formula; symmetry; system; method; remark; result
tetragonal BaBiFMg; P4/nmm; substitutional lanthanum impurity at the barium site (La_Ba), in the growth that favours it most; r2SCAN+rVV10 with HSE06 band edges; further charges may be stable; energy of formation for net charge +1 with the electron chemical potential at the VBM -0.61 eV
monoclinic InPd2Sr2 (11-1); C2/c; In termination above Sr; r2SCAN; -; work function Φ 2.94 eV
trigonal H2ILa; P-3m1; -; r2SCAN+rVV10; -; "E_vac − E_CBM (monolayer) 3.77 eV; monolayer thickness excluding van der Waals radii 7.91 Å; monolayer strain on release from the crystal 0.0 %; bulk layer spacing d 11.39 Å; nearest atom-pair distance across the interlayer gap 4.21 Å"
tetragonal Ba4O10Sn3; I4/mmm; native oxygen interstitial (O_i), in the growth that favours it most; r2SCAN with HSE06 band edges; further charges may be stable; formation energy for E_F in the middle of the band gap 2.03 eV